DFT results

r2SCAN+rVV10 gives Ba₃GdScS₆ (#167) a DOS effective mass m_d* of the conduction band of 3.4 m_e, an effective conduction band density of states (300 K) of 1.6e+20 per cm³, a separation between the lowest conduction band and the next one of the same spin of 0.34 eV, an energy of the opposite-spin conduction band minimum above the CBM of 0.20 eV, an effective mass of a hole (m*_h) of 2.4 m_e and a density-of-states mass m_d* for holes of 2.2 m_e.

r2SCAN+rVV10 gives (NH₄)₄P₄S₈·2H₂O (#55) a DOS effective mass m_d* of the conduction band of 3.8 m_e, an effective conduction band density of states (300 K) of 1.9e+20 per cm³, an energy separation between the two lowest conduction bands of 0.00 eV, an effective mass of a hole (m*_h) of 3.1 m_e, a density-of-states mass m_d* for holes of 3.3 m_e and a N_v at 300 K of 1.5e+20 per cm³.